First-principles data

polar orthorhombic (Pca21) ZrO2 with Sc on 6.25% of the cation sites and compensating vacancies on 1.56% of the O sites, (001) film at -2% biaxial strain, one quasi-random Zr30Sc2O63 cell, lowest unconstrained path found for polarization reversal in 32 formula units by HSE06 on r²SCAN+rVV10 geometries → theoretical E_g (at the transition state) 5.07 eV
amorphous InGaZnO4 of low density (5.24 g/cm³), Ga atom (bonded to 4 O; 3.28 Å from the defect) at interstitial H (charge +1; as a hydroxyl; nearest metals In at 2.6 Å, Zn at 2.7 Å, Zn at 2.7 Å, Zn at 2.7 Å and Ga at 3.3 Å) by LAK on r²SCAN geometries (remark: such values missed their lab check; a learned potential made the glass; the sign means little, as η is near 1) → C_Q(⁷¹Ga) 7.8 MHz
MgO (Fm-3m), N on O's site next to a vacancy of O, in its lowest form at each charge by DFT (r2SCAN) (remark: the supercell may bias an open shell's anisotropy; not checked against measurements) → lowest principal elastic dipole moment at charge 0 (positive sign: defect expands the lattice) 4.7 eV, intermediate principal elastic dipole component, charge 0 (sign convention: positive = expansive) 6.3 eV, highest principal component of the elastic dipole tensor, P_max (charge state 0, positive for expansion of the host) 6.6 eV
pristine (0001) facet of β-phase Si₃N₄, C atom (bonded to O, and to N and Si of the surface) of intact adsorbed CO, areal coverage of 0.67 per square nanometer by r²SCAN ΔSCF on r²SCAN+rVV10 geometries (remark: not checked against measurements; the surface is metastable, as it has a lower form) → initial-state C 1s chemical shift referenced to O-bonded C in the free CO molecule 1.78 eV
monoclinic (P21/c) Hf0.5Zr0.5O2 with Er on 6.25% of the cation sites and compensating vacancies on 1.56% of the O sites, clamped to the polar phase's (001) plane at +2% biaxial strain, in its own lowest orientation, one quasi-random Hf15Zr15Er2O63 cell by r²SCAN+rVV10 (remark: not checked against measurements) → mean static relative permittivity at constant strain 18.0, static permittivity normal to the film at fixed strain, with its long axis in the film's plane and its twofold axis in the film's plane 20.2, mean optical dielectric constant 4.63, lowest eigenvalue of the clamped static dielectric tensor 15.6, intermediate principal value of the clamped static dielectric tensor 18.3, largest principal static dielectric constant at fixed strain 20.2
amorphous Al₂O₃ bearing 7.2 OH groups per square nanometer, O atom (bonded to Mo) of intact adsorbed MoOCl4, areal coverage of 0.90 per square nanometer by r²SCAN on r²SCAN+rVV10 geometries (remark: one small patch, and a learned potential made the glass; the surface is metastable, as it has a lower form) → Q_Bader of O (ground state) -0.65 e
initially bare CoSi2(111), ending in a Si-Co-Si trilayer, after adsorbing 12.8 F per nm², removal of one surface atom as CoF3(g), cell area 1.10 nm² by r²SCAN+rVV10 (remark: not checked against measurements; a rebuilt layer, which a real surface needn't reach; an upper bound) → energy required for removal at the least strongly held site found, any ligands being taken from the surface 7.30 eV
In-doped 3C-SiC (F-43m) with 3.7% of the C sites substituted (1.8×10²¹ cm⁻³), non-SOC calculation, ordered array of neutral impurities, host at its undoped r2SCAN lattice constants by LAK on r²SCAN geometries (remark: not checked against measurements) → theoretical mean energy of the minority-spin In p level in the gap (above the valence band edge) 1.99 eV, theoretical bottom of the minority-spin In p level in the gap (above the valence band edge) 1.17 eV, theoretical top of the minority-spin In p level in the gap (above the valence band edge) 2.59 eV, filling of the minority-spin In p level in the gap 71 %, share on In of the minority-spin In p level in the gap 31 %